Computed values

According to learned potential, on a structure that it relaxed and DFT didn't, orthorhombic MnFeP2(110) (Pmc21) (slab: large) has a MLIP adsorption energy of O (MLIP-relaxed structure, no DFT relaxation) of 0.377 eV.

At the learned potential, on a structure that it relaxed and DFT didn't level, the (212) surface of Hf7N8 (P-1) shows a MLIP adsorption energy of O (MLIP-relaxed structure, no DFT relaxation) of -0.79 eV.

According to learned potential, on a structure that it relaxed and DFT didn't, orthorhombic Nb2N3(100) (Pnma) (slab: large) has a MLIP adsorption energy of O (MLIP-relaxed structure, no DFT relaxation) of 0.585 eV.

At the learned potential, on a structure that it relaxed and DFT didn't level, tetragonal Mn2Ni5Ge(112) (P4/mmm) shows a MLIP adsorption energy of O (MLIP-relaxed structure, no DFT relaxation) of -0.13 eV.